an isolated pair of neutral F and Sc atoms, lowest electronic state found, head-on collision, by centre-of-mass energy
functional: scalar-relativistic r2SCAN
remark: not checked against measurements
distance of closest approach at 1 eV: 1.309 Å
distance of closest approach at 3 eV: 1.267 Å
distance of closest approach at 10 eV: 1.161 Å
distance of closest approach at 30 eV: 0.989 Å
distance of closest approach at 100 eV: 0.759 Å
distance of closest approach at 300 eV: 0.572 Å

shorted HfO2-based FeCAP (Pca21 phase, (111) orientation) with Al(111) electrodes, 6-cation-layer monodomain film, abrupt interfaces, face-centered cubic aluminum strained to match, cubic fluorite as the polarization reference
functional: RPBE on r2SCAN+rVV10 geometries
remark: not checked against measurements
out-of-plane electric field in the film (negative when opposite to the polarization): 1.0 MV/cm